Q: What does r2SCAN meta-GGA give for calcium copper oxide (CaCu2O3) in Pmmn?
A: The D(E) averaged from about 0.4 eV below to about 0.4 eV above EF is 0.274 states/eV per atom.

Q: What does HSE06 hybrid DFT give for barium arsenide (BaAs3) in C2/m?
A: The cell volume per atom is 28.1 Å³/atom.